With r2SCAN, we obtain for an interstitial boron atom (B_i) in Si (silicon) (charge +1) (remark: such values missed their lab check; one k-point can split like atoms by about 0.3 eV; the frozen core may make Si's shifts 10 to 20% too large) an initial-state Si 2p core-level shift (CLS) in binding energy vs. pristine bulk, mean over 3 atoms 4.6 Å from the defect centre of 0.23 eV.